{"compound": "langasite-type La₃Ga₅ZrO₁₄", "method": "r²SCAN (on a learned potential's structures, which DFT didn't relax again where its forces were small, with any size correction from that potential's own relaxations)", "migration barrier for interstitial H in all three directions [eV]": 0.602}
{"compound": "orthorhombic Zr₂Ni₃", "space_group": "Fdd2", "system": "(101) facet", "method": "r2SCAN meta-GGA", "adsorption energy of H by r2SCAN [eV]": -0.87}